compound & space group & case & theory & remark & highest optical phonon frequency at Γ [cm^-1] \\
\hline
AlB2-type B₂Zr & P6/mmm & -0.5% equibiaxial strain in (101̄0) & HSE06 & without LO-TO splitting & 815 \\
rhombohedral magnesium tin telluride MgSnTe₂ & R3̄m & - & PET-OMAD-S (machine-learned potential) & without LO-TO splitting & 242 \\
Cs3RbTe2 & P-4m2 & -1.5% biaxial strain in the (001) plane & vdW-DF3-opt1 & without LO-TO splitting & 87 \\
orthorhombic lanthanum molybdenum nitride LaMoN₃ & Pmc2₁ & uniaxial [010] strain of +1.6%, laterally clamped & PBEsol & without LO-TO splitting & 899 \\
BiSCl & P3m1 & on the lattice of BiSBr & rVV10 & without LO-TO splitting & 244 \\
tetragonal strontium yttrium ruthenium germanide SrYRu₂Ge₂ & P4mm & - & PBEsol & without LO-TO splitting & 261 \\
tetragonal beryllium cadmium sulfide BeCd₃S₄ & I4̄2m & - & r2SCAN & without LO-TO splitting & 486 \\
rhombohedral Au₃SSe₃V & R3m & - & r2SCAN & without LO-TO splitting & 370 \\
Hg3ZnS2Te2 & Pmm2 & - & BEEF-vdW & doubtful: the result may have an error that comes from the set-up or the analysis; without LO-TO splitting & 230 \\
Ni2Ga2Sn & P-3m1 & -1.5% biaxial strain in the (0001) plane & HSE06 & without LO-TO splitting & 255 \\
monoclinic BrClHNa & Cm & -0.75% equibiaxial strain in (100) & r²SCAN+D3(BJ) & without LO-TO splitting & 1258 \\
LiVO3 & Cm & - & r2SCAN & without LO-TO splitting & 1019 \\
tetragonal beryllium copper tin arsenide BeCuSn₂As₄ & I4̄2m & - & r2SCAN & without LO-TO splitting & 482 \\
monoclinic intermetallic Ta₂Nb₂Pt & Cm & uniaxial strain ε = +1.2% along [010] & r2SCAN & without LO-TO splitting & 238 \\
Ti2SSeTe2 & P3m1 & -3.6% biaxial strain in the (0001) plane, other dimensions held & rVV10 & without LO-TO splitting & 356 \\
Ag2SiTe3 & C2/c & - & PET-OMat-S (machine-learned potential) & without LO-TO splitting & 344 \\